wurtzite Al0.75Sc0.25N with La on 16.7% of the cation sites, (0001) film at +2% biaxial strain, one quasi-random Al28Sc12La8N48 cell, single domain / DFT-LDA (remark: not checked against measurements) / C11: 209 GPa / C12: 125 GPa / C13: 117 GPa / C33: 165 GPa / C44: 74 GPa
gaseous PtMe2(cod)⁺, doublet, cation of: (1,5-cyclooctadiene)dimethylplatinum / ωB97X-D3(BJ) / length of the shortest bond between central Pt and ligand C: 2.040 Å / longest Pt–C distance from the central atom to a ligand: 2.296 Å / C–Pt–C angle: 97 degrees / C-Pt-cod angle: 131 degrees
2H-aluminium nitride, silicon replacing nitrogen, S = 3/2 center, net charge +2, symmetry ~C3v / DD-PBE0 on HSE06 geometries / total spin-up minus spin-down population of the Al atoms: 0.64 electrons / total spin-up minus spin-down population of the N atoms: 0.92 electrons / total spin-up minus spin-down population of the Si atoms: 1.45 electrons
the sublimation 1/2 Zn2(C6H14NO)2(Et)2(s) → ZnC8H19NO(g) (C6H14NO has SMILES CC([O-])CCN(C)C), molecular crystal, space group P-1, 2 formula units per primitive cell / rev-vdW-DF2 (remark: this method missed its lab check on differences between like compounds; the volume may be wrong, to judge by measurements; this functional's sublimation energies depend on the pseudopotentials) / static sublimation energy without vibrational contributions: 146.5 kJ mol⁻¹ / Δ_subH at 298 K: 142.4 kJ mol⁻¹
a free-standing (101) film of 6 cation layers cut from tetragonal (P42/nmc) HfO2, indexed on a 3.6 × 3.6 × 5.2 Å cell, bare, doped with 1 Ce for Hf per 45 Å² cell, dopants in the second cation layer / LDA on r2SCAN+rVV10 geometries (remark: not checked against measurements; the doped film is only metastable) / solution energy (taking up fluorite CeO2 and giving off monoclinic HfO2): 0.298 eV per Ce / doping-induced shift of the dopant-side vacuum level relative to the far-side vacuum level: -0.01 eV
F⁻ attack on a Si(OH)F₂-OSiH₃ cluster representing SiO₂ with Si–O bond rupture in aqueous medium, microsolvated by 3 extra waters, 1 mol/L etchant, associative route / ωB97M-V/SMD//B3LYP-D4 (remark: this method missed its lab check) / Gibbs free energy of the reactant complex relative to the separated reactants at 25 °C: 11.1 kJ mol⁻¹ / free energy of intermediate 1 (adduct) at 25 °C with respect to the separated reactants: -15.6 kJ mol⁻¹ / Gibbs energy at 25 °C of the second transition state, where the silicon–oxygen bond forms, referenced to infinitely separated reactants: 11.7 kJ mol⁻¹ / second-intermediate free energy referenced to the free reactants (adduct, 25 °C): 11.4 kJ mol⁻¹ / free energy of the third transition state (2 hydrogen transfers) relative to the isolated reactants at 25 °C: 53.4 kJ mol⁻¹ / ΔG(INT3, adduct) vs. separated reactants at 25 °C: 32.1 kJ mol⁻¹
clean Mo(110), surface Mo atom (bonded to 10 Mo, and to C of the adsorbate; level with the adsorbate-free surface's top heavy atom; one of 2 alike) beside intact adsorbed PhSH, surface coverage 0.89 nm⁻² / PBEsol ΔSCF on r2SCAN+rVV10 geometries (remark: its lab check passed, but had no case like this; at best metastable, as a reacted form is lower) / Mo 3d5/2 core-level binding energy (CLBE, Fermi-level reference, aligned to one measured peak): 227.70 eV / XPS chemical shift of Mo 3d5/2 from the substrate component: -0.20 eV
amorphous In₂O₃, O atom (neighbours In at 2.15 Å (which has 5 O), In at 2.16 Å (4 O), In at 2.23 Å (5 O), In at 2.30 Å (7 O); 2.69 Å from the defect) at an O vacancy holding two H (charge 0; as two H on metals; the missing O was bonded to 4 In; nearest metals In at 2.1 Å, In at 2.4 Å, In at 2.7 Å, In at 2.8 Å and In at 3.5 Å) / LAK on r2SCAN geometries (remark: such values missed their lab check; a learned potential made the glass; includes a lasting rearrangement of the glass) / ¹⁷O C_Q: -2.49 MHz / EFG tensor asymmetry: 0.76
elementary step CH₃C(CH)NH* → CH₃C(CH)N* + H* at the Al/Ni-terminated (110) surface of NiAl / harmonic transition-state theory on r2SCAN+rVV10//rev-vdW-DF2 (remark: the same calculation in rev-vdW-DF2 missed its lab check on barriers) / log10 kf(200 °C) in s⁻¹: 0.5 / log10 kf(300 °C) in s⁻¹: 2.6 / log10 kf(400 °C) in s⁻¹: 4.1 / base-10 logarithm of the per-site reverse rate constant in s⁻¹ at 300 °C and unit coverages: 2.1
reaction AlH(dmap)* → AlH* + dmap* on Cu(111), dmap: 1-dimethylamino-2-propoxide / harmonic transition-state theory on RPBE//rev-vdW-DF2 (remark: the saddle has no imaginary mode on a rigid slab; DFT didn't follow the whole path) / log10 kf(200 °C) in s⁻¹: -11.7 / log10 kf(300 °C) in s⁻¹: -7.4 / log10 kf(400 °C) in s⁻¹: -4.4 / base-10 logarithm of the per-site reverse rate constant in s⁻¹ at 300 °C and unit coverages: 10.3
a free-standing (111) film of 5 cation layers cut from cubic (Fm-3m) HfO2, bare, held to its symmetry / LDA on r2SCAN+rVV10 geometries (remark: not checked against measurements) / parent bulk phase energy with the monoclinic (P21/c) bulk set to zero: 166.0 meV per cation
hydrogenated amorphous silicon carbide (SiC:H) with 42% H (modelled as Si40C44H60), one CO2 molecule, at one cell's lowest site, centred 2.25 Å from the nearest atom of the undisturbed glass, closest contact O to H 2.35 Å / PBE0-D3(BJ) on r2SCAN+rVV10 geometries (remark: not checked against measurements; the glass is a bond-switching model; for the intact gas, which may also react with the glass) / solution energy E_sol (gas-phase reference, negative = bound): -0.17 eV
Si on Ti's site in a stack of amorphous HfO₂ between TiN(001) electrodes with 5.2 more O per nm², d = 0.9 Å from the electrode's outermost plane, interface 1, 5 N + 1 O coordination, 8.6×10¹³ cm^-2 / r2SCAN meta-GGA (remark: one site in one model; the defect moves or rebonds away from this site; includes another atom's leaving its site) / shortest interatomic distance from the Si atom to a bonded neighbor, O: 1.66 Å / Q_Bader(Si): 3.22 e
chain-breaking step C6* → 2 CCC* on the Si-terminated TaSi₂(101̄2) slab, chain-C6: a chain of bare carbon atoms / rev-vdW-DF2 (remark: this method missed its lab check; the surface itself rearranges; a much lower path may exist) / activation energy from the adsorbed reactant: 1.66 eV
a-InGaZnO₄ (cooling rate 3 K/ps), Ga atom (bonded to 5 O; 3.67 Å from the defect) at interstitial H (charge +1; as a hydroxyl; nearest metals Ga at 2.3 Å, Ga at 2.7 Å, In at 2.8 Å, Zn at 2.9 Å and In at 3.0 Å) / HSE06 on r2SCAN geometries (remark: such values missed their lab check; a learned potential made the glass; includes a lasting rearrangement of the glass) / NQCC C_Q for Ga-71: 14.7 MHz
w-AlN:In with In at 25% of cation sites, located in every other (0001) cation plane, no external stress, supercell composition Al₃₆In₁₂N₄₈, one polar domain / HSE06 hybrid DFT (remark: the same calculation in r2SCAN+rVV10 missed its lab check) / d33: 4.6 pm/V / d31: -2.2 pm/V / d15: -4.0 pm/V / film piezoelectric modulus d33,f under substrate clamping, along c: 3.31 pm/V
pair of neutral Na and Ni atoms in vacuum, zero of energy at infinitely separated atoms, lowest electronic state obtained / scalar-relativistic MP2 (remark: not checked against measurements; less sure, as one determinant describes the pair poorly) / interaction energy ΔE_int at 1 Å: 47.36 eV
O adatom layer on the (211) face of iridium, slab area 1.09 × 10⁻¹⁴ cm² per cell / RPBE//rev-vdW-DF2 / average formation energy per adsorbate with respect to O₂ gas, 14.6 adsorbates/nm²: -1.05 eV / average formation energy per adsorbate with respect to O₂ gas, 16.4 adsorbates/nm²: -0.97 eV
carbon-doped InP (F-43m) with a dopant concentration of 6.1×10²⁰ atoms/cm³ (3.12% of the indium replaced), periodic array of neutral dopants, at the undoped r2SCAN+rVV10 lattice, site symmetry 3m, no spin-orbit coupling / TASK on r2SCAN geometries (remark: not checked against measurements; another form is close in energy, and other methods may prefer it) / theoretical mean energy of the majority-spin C p level in the gap (above the valence band edge): 0.37 eV / theoretical bottom of the majority-spin C p level in the gap (above the valence band edge): 0.31 eV / theoretical top of the majority-spin C p level in the gap (above the valence band edge): 0.39 eV / electron occupancy of the spin-up (majority) C p level in the gap: 100 % / share on C of the majority-spin C p level in the gap: 28 %
the gas-phase dissociation PH2(SMe)⁻ → PH2⁻ + SMe / ωB97M-V//ωB97X-D3(BJ) (remark: not checked against measurements; the ion is at best metastable) / dissociation energy at 0 K: 1.29 eV
the gas-phase addition MoO2F2 + Si2H6 → Mo(SiH3O)2F2 / PW6B95-D3(BJ)//ωB97X-D3(BJ) (remark: not checked against measurements) / enthalpy change from reactants to products at 298 K: -130.5 kJ mol⁻¹
XeF₂ at the β-Si₃N₄(0001) surface with F and NH densities of 6.0 and 6.0 per nm², molecular adsorbate, areal density 0.67 nm⁻² / r2SCAN+rVV10 (remark: at best metastable, as a reacted form is lower in r2SCAN+rVV10) / net Bader charge of the adsorbate: 0.01 e / vacuum energy level shift on adsorption: -0.11 eV
amorphous oxide with a metal composition of In:Ga:Zn = 1:2:1, Zn atom (neighbours O at 1.98, 1.99, 2.00, 2.23 and 2.34 Å; nearest metal Zn at 2.94 Å; 4.29 Å from the defect) at interstitial H (charge 0; as H on metal; nearest metals Zn at 1.7 Å, Ga at 2.3 Å, Ga at 2.6 Å, Ga at 2.9 Å and Ga at 3.0 Å) / r2SCAN meta-GGA (remark: a learned potential made the glass; this form is never the stable one in HSE06) / s-orbital spin population in the atom's PAW sphere: 0.002 electrons / α minus β p-electron population in the atom's PAW sphere: 0.003 electrons / d-orbital spin population in the atom's PAW sphere: 0.004 electrons
initially unpassivated silicon (111), 2×2 adatom model with rest atoms, after adsorbing 15.6 hydrogen atoms per nm², removal of one surface atom as SiH3(g), periodic surface cell, 1.53 nm² in area / rev-vdW-DF2//r2SCAN+rVV10 (remark: not checked against measurements; a rebuilt layer, which a real surface needn't reach; an upper bound) / removal energy at the easiest site found, with any ligands taken from the surface: 2.83 eV